DFT results

According to DD-r2SCAN, As on O's site in monoclinic HfO2 [P21/c] (on the O site with 3 Hf neighbours at a mean 2.08 Å, net spin 1 μB at charge +2 and 0 μB at charge +1, in a metastable form at charge +1) (remark: it has rearranged away from the named sites; one charge is never the lowest (negative U); the host also self-traps holes; such barriers missed their lab check, and real ones can be far lower) has a classical hole capture barrier at charge +1 from the configuration coordinate diagram of 1.54 eV and an Eb (Marcus), hole capture, q = +1 of 1.31 eV.